DFT results

We ran HSE06 (partly with r2SCAN force constants) + T-matrix and Boltzmann transport on Fe on Si's site in 3C-SiC (space group F-43m) (neutral, 1e20 defects/cm³) (remark: the same calculation in r2SCAN missed its lab check; from a small supercell, whose images affect the defect strongly) and found that its mean phonon-defect scattering rate at 2 THz (force-constant perturbation only) is 0.032 ns⁻¹, its mean phonon-defect scattering rate at 3 THz (force-constant perturbation only) is 0.17 ns⁻¹, its mean phonon-defect scattering rate at 4 THz (force-constant perturbation only) is 0.57 ns⁻¹, its mean phonon-defect scattering rate at 6 THz (force-constant perturbation only) is 2.8 ns⁻¹, its mean phonon-defect scattering rate at 8 THz (force-constant perturbation only) is 15 ns⁻¹ and its mean phonon-defect scattering rate at 12 THz (force-constant perturbation only) is 23 ns⁻¹. When Pt on In's site in ZnInGaO4 (space group R3m) (ordered model, charge +1, no free-carrier scattering, 1e20 defects/cm³) is calculated with r2SCAN + T-matrix and Boltzmann transport (remark: this method missed its lab check on dopants that give free carriers; the defect's scattering is probably a little low; the real, disordered material conducts heat much less well), the mean phonon-defect scattering rate at 0.5 THz (force-constant perturbation only) is 0.0069 ns⁻¹, the mean phonon-defect scattering rate at 1 THz (force-constant perturbation only) is 0.10 ns⁻¹, the mean phonon-defect scattering rate at 1.5 THz (force-constant perturbation only) is 0.60 ns⁻¹, the mean phonon-defect scattering rate at 2 THz (force-constant perturbation only) is 2.8 ns⁻¹, the mean phonon-defect scattering rate at 3 THz (force-constant perturbation only) is 38 ns⁻¹ and the mean phonon-defect scattering rate at 4 THz (force-constant perturbation only) is 42 ns⁻¹. When a Sc-for-Al substitution (Sc_{Al}) in AlN (neutral, 1e20 defects/cm³) is calculated with PBEsol (partly with r2SCAN force constants) + T-matrix and Boltzmann transport (remark: the same calculation in r2SCAN missed its lab check), the mean phonon-defect scattering rate at 2 THz (force-constant perturbation only) is 0.33 ns⁻¹, the mean phonon-defect scattering rate at 3 THz (force-constant perturbation only) is 1.9 ns⁻¹, the mean phonon-defect scattering rate at 4 THz (force-constant perturbation only) is 7.4 ns⁻¹, the mean phonon-defect scattering rate at 6 THz (force-constant perturbation only) is 80 ns⁻¹, the mean phonon-defect scattering rate at 8 THz (force-constant perturbation only) is 40 ns⁻¹ and the mean phonon-defect scattering rate at 12 THz (force-constant perturbation only) is 9.2 ns⁻¹. We ran PBEsol (partly with r2SCAN force constants) + T-matrix and Boltzmann transport on a C-for-O substitution (C_{O}) in beta-Ga2O3 (threefold (two tetrahedral Ga neighbors) O site, charge +4, C relaxed off the site, like an interstitial beside a vacancy, no free-carrier scattering, 1e20 defects/cm³) (remark: the same calculation in r2SCAN missed its lab check on dopants that give free carriers; the defect's scattering is probably a little low; rough, as an atom is too loosely held to be harmonic) and found that its mean phonon-defect scattering rate at 1.5 THz (force-constant perturbation only) is 250 ns⁻¹, its mean phonon-defect scattering rate at 2 THz (force-constant perturbation only) is 230 ns⁻¹, its mean phonon-defect scattering rate at 3 THz (force-constant perturbation only) is 280 ns⁻¹, its mean phonon-defect scattering rate at 4 THz (force-constant perturbation only) is 230 ns⁻¹ and its mean phonon-defect scattering rate at 6 THz (force-constant perturbation only) is 230 ns⁻¹. When Pd on C's site in C (space group Fd-3m) (charge +1, 1 unpaired electron, no free-carrier scattering, 1e20 defects/cm³) is calculated with PBEsol (partly with r2SCAN force constants) + T-matrix and Boltzmann transport (remark: the same calculation in r2SCAN missed its lab check on dopants that give free carriers; leaves out scattering by the defect's spin or reorientation; rough, as its spin state depends on the k-points), the mean phonon-defect scattering rate at 4 THz (force-constant perturbation only) is 11 ns⁻¹, the mean phonon-defect scattering rate at 6 THz (force-constant perturbation only) is 270 ns⁻¹, the mean phonon-defect scattering rate at 8 THz (force-constant perturbation only) is 440 ns⁻¹, the mean phonon-defect scattering rate at 12 THz (force-constant perturbation only) is 130 ns⁻¹, the mean phonon-defect scattering rate at 16 THz (force-constant perturbation only) is 140 ns⁻¹ and the mean phonon-defect scattering rate at 24 THz (force-constant perturbation only) is 99 ns⁻¹. When a H interstitial defect (H_{i}) in monoclinic HfO2 (charge +1, no free-carrier scattering, 1e20 defects/cm³) is calculated with r2SCAN + T-matrix and Boltzmann transport (remark: this method missed its lab check on dopants that give free carriers; the defect's scattering is probably a little low; the host's anharmonic force constants fit less well than usual), the mean phonon-defect scattering rate at 1.5 THz (force-constant perturbation only) is 0.41 ns⁻¹, the mean phonon-defect scattering rate at 2 THz (force-constant perturbation only) is 1.5 ns⁻¹, the mean phonon-defect scattering rate at 3 THz (force-constant perturbation only) is 9.8 ns⁻¹, the mean phonon-defect scattering rate at 4 THz (force-constant perturbation only) is 23 ns⁻¹, the mean phonon-defect scattering rate at 6 THz (force-constant perturbation only) is 40 ns⁻¹ and the mean phonon-defect scattering rate at 8 THz (force-constant perturbation only) is 52 ns⁻¹. We ran HSE06 (partly with r2SCAN force constants) + T-matrix and Boltzmann transport on a Ge-for-B substitution (Ge_{B}) in cubic BN (space group F-43m, no. 216) (charge +1, no free-carrier scattering, 1e20 defects/cm³) (remark: the same calculation in r2SCAN missed its lab check on dopants that give free carriers; the defect's scattering is probably a little low; from a small supercell, whose images affect the defect strongly) and found that its mean phonon-defect scattering rate at 3 THz (force-constant perturbation only) is 0.031 ns⁻¹, its mean phonon-defect scattering rate at 4 THz (force-constant perturbation only) is 0.10 ns⁻¹, its mean phonon-defect scattering rate at 6 THz (force-constant perturbation only) is 0.62 ns⁻¹, its mean phonon-defect scattering rate at 8 THz (force-constant perturbation only) is 2.5 ns⁻¹, its mean phonon-defect scattering rate at 12 THz (force-constant perturbation only) is 25 ns⁻¹ and its mean phonon-defect scattering rate at 16 THz (force-constant perturbation only) is 80 ns⁻¹. We ran PBEsol (partly with r2SCAN force constants) + T-matrix and Boltzmann transport on interstitial F in MgO (space group Fm-3m) (charge -1, no free-carrier scattering, 1e20 defects/cm³) (remark: the same calculation in r2SCAN missed its lab check on dopants that give free carriers; the defect's scattering is probably a little low) and found that its mean phonon-defect scattering rate at 2 THz (force-constant perturbation only) is 520 ns⁻¹, its mean phonon-defect scattering rate at 3 THz (force-constant perturbation only) is 560 ns⁻¹, its mean phonon-defect scattering rate at 4 THz (force-constant perturbation only) is 290 ns⁻¹, its mean phonon-defect scattering rate at 6 THz (force-constant perturbation only) is 330 ns⁻¹, its mean phonon-defect scattering rate at 8 THz (force-constant perturbation only) is 150 ns⁻¹ and its mean phonon-defect scattering rate at 12 THz (force-constant perturbation only) is 220 ns⁻¹.